DFT results

Task: estimate the DFT (PBE) result for γ-AlTi.
Answer: density of states within about 0.2 eV of the Fermi energy 0.916 states/eV per atom, ⟨vF⟩ 3.642 10⁵ m/s, Voigt–Reuss–Hill shear modulus 70.49 GPa, aggregate Young's modulus Y (VRH) 175.6 GPa, polycrystalline Poisson's ratio ν (Hill average) 0.245 and polycrystalline longitudinal sound velocity 7.386 km/s
Experiment gives AlTi (L1_0, P4/mmm) a Young's modulus of 173 GPa (298 K). Experiment gives AlTi (γ, P4/mmm) a shear modulus of 70.1 GPa and a Poisson's ratio of 0.238.

Q: What does DFT (PBE) give for RuTaO₄ (space group Cmmm) (on the lattice of TaNbO4)?
A: The mean distance to the closest neighbouring atom is 2.034 Å and the avg. NN distance at the Ru site (6 neighbors) is 2.088 Å.

Task: estimate the PBE0@PBE result for Zr₂BaCaO₆ (space group P4mm).
Answer: theoretical direct gap Eg,dir 6.001 eV

Q: What does DFT (PBEsol) give for Ba2YNbO6 (space group Fm-3m) (-4.5% uniaxial strain along [111], other dimensions held) (remark: doubtful)?
A: The E(ε) − E(0) is 24.34 meV atom⁻¹.

Q: What does rVV10 give for CdSnS2 (space group P4mm) (remark: doubtful)?
A: The density of states within about 0.2 eV of the Fermi energy is 0.107 states/eV per atom.

Task: estimate the DFT (PBE) result for Zr₃Hf₂O₁₀ (space group R3̄m) (at 5 GPa).
Answer: CBM effective mass 1.01 m0

Q: What does r2SCAN meta-GGA give for Mo₂WHfN₄ (space group C2/m) (+2% biaxial strain in the (001) plane)?
A: The distance from tungsten to the furthest atom in its first coordination sphere is 2.227 Å and the relative change in the (001) interplanar spacing is -1.188 %.

Q: What does r2SCAN meta-GGA give for rock-salt SrS (space group Fm3̄m) (+3% uniaxial strain along [001], other dimensions held) (remark: without LO-TO splitting)?
A: The highest Γ-point phonon frequency is 187 cm-1.
Experiment gives unstrained SrS (NaCl type, Fm-3m) a zone-centre TO phonon of 194 cm⁻¹.